Simulation summary

* cubic Al (Fm-3m), cleavage along a (111) plane doped with Rh at Al sites, Γ_Rh = 3.63 nm⁻² (1 per 4 primitive 2D cells), cell charge q = 0, cleaved between atomic planes spaced by 2.30 Å: DFT-r2SCAN (remark: not checked against measurements) change in work of separation per Rh solute atom vs. the undoped crystal, without surface relaxation 0.37 eV, σ_max of the rigid traction–separation curve 15.6 GPa, relative change in cohesive strength (peak traction) vs. the pure crystal 14.8 %